DFT results

Si8CGe7 (#25), neutral silicon vacancy (site 2 of 6), 32 atoms per supercell by DFT (LDA) -> computed HOMO-LUMO gap 0.000 eV
GeSi7 (Pmma), Al substituting for Si (site 4 of 5), 1 in 28 by GFN1-xTB (tight binding) -> computed HOMO-LUMO gap 0.000 eV
Sn3Si13 (#8), neutral silicon vacancy (site 12 of 13), 48 atoms per supercell by DFT-HSE06 -> computed HOMO-LUMO gap 0.000 eV
Ga7AlAs7Sb (R3m), neutral Sb-on-As antisite (site 3 of 7), 48-atom cell by mBEEF -> computed HOMO-LUMO gap 0.046 eV
LuVO4 (C2/c), Te substituting for V, 1 in 4 by RS-DDH -> computed HOMO-LUMO gap 1.966 eV, cell spin magnetic moment 1 Bohr magnetons, largest on-site spin moment 0.216 Bohr magnetons
SrLaPSe (R3m), neutral P vacancy, 28-atom cell by DFT (LDA) -> computed HOMO-LUMO gap 0.000 eV
ZnO (#160), neutral zinc vacancy (site 2 of 3), 24 atoms per supercell by DSH -> computed HOMO-LUMO gap 1.550 eV, cell spin magnetic moment 2 Bohr magnetons, largest on-site spin moment 0.647 Bohr magnetons
HfPtS2Se2 (#156), arsenic replacing selenium (next to 3 Pt), on 1 of 8 sublattice sites by DFT (LDA) -> computed HOMO-LUMO gap 0.000 eV
ZrVO4 (C2/m), F substituting for O (site 2 of 4), 12.5% F by TM -> computed HOMO-LUMO gap 0.408 eV
wolframite-type ScNbO4, sodium replacing scandium, on 1 of 4 sublattice sites by HISS -> computed HOMO-LUMO gap 3.333 eV, cell spin magnetic moment 2 Bohr magnetons, largest on-site spin moment 0.844 Bohr magnetons
Ca2CrPO7 (Cm), neutral O vacancy (site 1 of 5), 33-atom cell by HISS -> computed HOMO-LUMO gap 1.145 eV, cell spin magnetic moment 5 Bohr magnetons, largest on-site spin moment 2.167 Bohr magnetons
scheelite-type BaMoO4 (I41/a), Zr substituting for Mo, 1 in 4 by DD-RSH-CAM -> computed HOMO-LUMO gap 4.630 eV, cell spin magnetic moment 2 Bohr magnetons, largest on-site spin moment 0.872 Bohr magnetons
diamond-cubic Ge (Fd-3m), W substituting for Ge, 1 in 54 by DFT (LDA) (remark: doubtful: a missing or small moment may come from starting with too little spin, or none) -> computed HOMO-LUMO gap 0.000 eV
InAl5P3Sb3 (#156), cadmium replacing indium, on 1 of 4 sublattice sites by TPSSh -> computed HOMO-LUMO gap 0.000 eV
Sn2O3, phosphorus replacing tin (6-fold site) in a sheet, on 1 of 12 sublattice sites by DFT-HSE06 -> computed HOMO-LUMO gap 0.000 eV
Ge3Ga2Si31 (#8), short dopant–dopant distance by DFT-r2SCAN -> computed HOMO-LUMO gap 0.000 eV